DFT results

At the the study of adsorption in HSE06 (starting from r2SCAN's structures) level, a hexagonal Zr2BS(0001) slab (P6_3/mmc) shows a hydrogen adsorption energy calculated with the HSE06 hybrid functional of -1.09 eV.